Na2MnVSe4 (P2/m)
functional: r²SCAN
J_s: 0.41 T
electron spin polarisation at ε_F: 100 %

rhombohedral Fe3 Mg3 O8 (#166)
functional: r2SCAN+U
J_s: 0.48 T
electron spin polarisation at ε_F: -99 %

TlPuSn2I8 (P2/m)
functional: r2SCAN+U
J_s: 0.11 T

monoclinic Fe5 Ga2 Mn5 (#12)
functional: r²SCAN
J_s: 1.66 T
electron spin polarisation at ε_F: -42 %